First-principles data

[PBEsol] cubic Sr4Po3S (Pm-3m, #221): ε∞ (isotropic average) = 6.621, long-wavelength index of refraction (isotropic average) = 2.573, extraordinary minus ordinary refractive index = 0.000
[EV93] ZnHfN2 (I-42d): ε∞ (isotropic average) = 6.386, long-wavelength index of refraction (isotropic average) = 2.527, extraordinary minus ordinary refractive index = 0.059
[LDA] hexagonal NaGeP (P63mc, #186) (remark: doubtful): ε∞ (isotropic average) = 10.88, long-wavelength index of refraction (isotropic average) = 3.299
[PBEsol] Cu4Mo3WO14 (P1) (remark: doubtful: the cell isn't fully relaxed): ε∞ (isotropic average) = 10.89, long-wavelength index of refraction (isotropic average) = 3.300